ordered Cd0.75Zn0.25Te [Amm2] | HSE06 (remark: without LO-TO splitting) | top optical phonon: 159 cm⁻¹